Simulation summary

formula & space group & case & functional & remark & result \\
\hline
monoclinic SbAs4 & C2/m & neutral As-on-Sb antisite defect, supercell of 30 atoms, under antimony-rich conditions & PBEsol & doubtful: it includes the strain energy of another functional's geometry & formation enthalpy 0.0 eV \\
Ir4SiGe3 & R3 & Sb substituting for Si, 1 in 4 & r2SCAN & - & ΔE_sub 1.6 eV \\
rock-salt CsCl & Fm-3m & (001) surface, 13.8 Å film & PBE & - & electron affinity χ 1.1 eV \\
orthorhombic Ga5As4Sb & Imm2 & - & PBE0@PBE & - & theoretical E_gap 1.3 eV \\
orthorhombic SnGeSi2O8 & Immm & - & MACE-MPA-0+D3(BJ) (machine-learned potential) & - & ΔHf -2.3 eV/atom \\
Ag & - & film with its surfaces parallel to the (111) planes, thickness ≈ 9 Å, Pd substituted for the outermost Ag & LDA & - & near-Fermi-level density of states (DOS, window half-width ≈ 0.2 eV) 0.542 states/eV per atom \\
cubic AuGaAl & F-43m & - & PBE & - & wavenumber of the lowest-lying optical phonon at the Brillouin zone centre (negative if imaginary) 153.2 cm⁻¹ \\
orthorhombic Cd3ZnTe3Se & Amm2 & - & PBEsol & - & mh* (harmonic average over directions) 0.149 m_0; mixing energy relative to Cd3ZnTe4 and Cd3ZnSe4 in the Amm2 structure -0.950 meV per atom \\
tetragonal Ba2ZrTiO6 & P4/mmm & - & HSEsol & doubtful: it includes the strain energy of another functional's geometry & mixing energy relative to BaTiO3 and BaZrO3 in the Pm-3m structure 8.423 meV per atom \\
hexagonal RuSi & P-6m2 & - & PET-OMat-S (machine-learned potential) & - & volume 14 Å³ per atom \\
kesterite-type Cu2ZnSnS4 & - & Sb on the Sn site, 1 out of 4 & PBE & - & lattice parameter a 5.487 Å; lattice constant c 10.95 Å; ⟨dNN⟩ (dopant site, 4-fold coordination) 2.567 Å; relative change in volume per atom 0.747 % \\
trigonal TiSn2SiO8 & P3m1 & - & MS2 & doubtful: it includes the strain energy of another functional's geometry & mixing energy relative to TiSi3O8 and TiSn3O8 in the P3m1 structure 13.42 meV per atom \\
rhombohedral LiGaAsI & R3m & neutral I-on-Li antisite defect, relative to the pure elements, supercell of 28 atoms & PBE & - & formation enthalpy 1.7 eV \\
tetragonal NbWAl6 & P4/mmm & - & PBEsol & - & volume 15 Å³ per atom \\
orthorhombic Hf2CSi & Imm2 & (100) slab, 4.6 Å thick film & PBEsol & - & surface formation energy 2.1 J/m2 \\
Zr2NbCN2 & Cm & - & PBEsol & - & ΔHf -1.0 eV/atom \\